compound	system	theory	remark	result
monoclinic HfO2	Au_Hf, M_tot = 0 μ_B at q = +1, M_tot = 1 μ_B at q = 0, metastable state at q = 0	HSE06	one charge is never the lowest (negative U); such energies were too low in their lab check	vertical emission energy if radiative (electron capture at charge +1) 2.71 eV; vertical photoionization energy (electron release from charge 0) 5.28 eV
c-Si	Au_Si-C_Si, total magnetic moment 1 μB for q = 0 and 2 μB for q = -1	r2SCAN	the spin is unsure; such energies were too low in their lab check	vertical emission energy if radiative (electron capture at charge 0) 0.26 eV; vertical photoionization energy (electron release from charge -1) 0.41 eV; vertical emission energy if radiative (hole capture at charge -1) 0.37 eV; vertical photoionization energy (hole release from charge 0) 0.51 eV